DFT results

Formula & Space group & Case & Method & Remark & Result \\
\hline
RhCu3Ga3 intermetallic & P6_3/m & (0001) slab, 6.2 Å thin film & PBEsol & doubtful & DOS near E_F (about ±0.2 eV) 0.351 states/eV per atom \\
AgGa6Sn intermetallic & P4/mmm & gold substitutional on silver, 1-in-4 replacement & PBEsol & - & energy of substitution -0.31 eV \\